Calculated properties

r²SCAN predicts that TiTaAl2 in I4/mmm has a product of resistivity and electron mean free path in the ab plane of 10.96 10⁻¹⁶ Ω m² and a ρλ along the c-axis of 11.59 10⁻¹⁶ Ω m². r²SCAN predicts that nickeline (NiAs) in No. 194 has a product of resistivity and electron mean free path in the ab plane of 8.906 10⁻¹⁶ Ω m² and a ρλ along the c-axis of 7.722 10⁻¹⁶ Ω m². PBEsol predicts that epsilon-ZrH2 in No. 139 has a product of resistivity and electron mean free path in the ab plane of 19.91 10⁻¹⁶ Ω m² and a ρλ along the c-axis of 17.56 10⁻¹⁶ Ω m². r²SCAN gives TiAg in No. 129 a product of resistivity and electron mean free path in the ab plane of 11.45 10⁻¹⁶ Ω m² and a ρλ along the c-axis of 20.39 10⁻¹⁶ Ω m². PBEsol predicts that Cu3Au-type ScPt3 (uniaxially strained by +3% along [001]) has a product of resistivity and electron mean free path in the ab plane of 9.945 10⁻¹⁶ Ω m², a ρλ along the c-axis of 10.73 10⁻¹⁶ Ω m², an energy relative to the unstrained structure of 9.190 meV atom⁻¹ and a uniaxial stress (tension positive) of 6.293 GPa. PBEsol gives rock-salt YS (ε_biax = +1.6% in the (001) plane) a product of resistivity and electron mean free path in the ab plane of 10.17 10⁻¹⁶ Ω m², a ρλ along the c-axis of 9.668 10⁻¹⁶ Ω m², an energy relative to the unstrained structure of 8.701 meV atom⁻¹ and a half-trace of the in-plane stress tensor (compression negative) of 4.041 GPa. r²SCAN predicts that Mg2Ni3B in No. 166 has a product of resistivity and electron mean free path in the ab plane of 21.43 10⁻¹⁶ Ω m², a ρλ along the c-axis of 7.664 10⁻¹⁶ Ω m², a polycrystalline Poisson's ratio ν (Hill average) of 0.269, a polycrystalline longitudinal elastic wave velocity vl of 6.805 km s⁻¹, a shear sound speed (polycrystalline) of 3.826 km s⁻¹ and a Debye characteristic temperature from elastic data of 561.6 K. LDA gives fcc Ca in Fm-3m (-4.5% biaxial strain in the (001) plane) a product of resistivity and electron mean free path in the ab plane of 14.38 10⁻¹⁶ Ω m² and a ρλ along the c-axis of 16.14 10⁻¹⁶ Ω m². AM05 predicts that In in No. 139 (at 1.5 GPa) has a product of resistivity and electron mean free path in the ab plane of 6.430 10⁻¹⁶ Ω m² and a ρλ along the c-axis of 7.340 10⁻¹⁶ Ω m². PBEsol gives TaWC in No. 156 (fixed TaNbC cell) a product of resistivity and electron mean free path in the ab plane of 11.65 10⁻¹⁶ Ω m² and a ρλ along the c-axis of 10.28 10⁻¹⁶ Ω m². LDA gives ε-HfH2 in No. 139 (ε_biax = -0.8% in the (001) plane) a product of resistivity and electron mean free path in the ab plane of 18.70 10⁻¹⁶ Ω m², a ρλ along the c-axis of 17.16 10⁻¹⁶ Ω m², an energy relative to the unstrained structure of 0.795 meV atom⁻¹ and a half-trace of the in-plane stress tensor (compression negative) of -1.706 GPa. AM05 gives hcp Sr a product of resistivity and electron mean free path in the ab plane of 41.19 10⁻¹⁶ Ω m² and a ρλ along the c-axis of 18.85 10⁻¹⁶ Ω m².